DFT results

We ran ωB97X-D3(BJ) on the transition state of the gas-phase ligand exchange SiH(CH3)2(N(CH3)2) + Al(CH3)3 → Si(CH3)3(N(CH3)2) + AlH(CH3)2 (reaction path with spin multiplicity 1) and found that its Al···H separation in the nascent bond is 2.23 Å and its Mayer bond order (MBO) of the Al–H bond being formed is 0.15.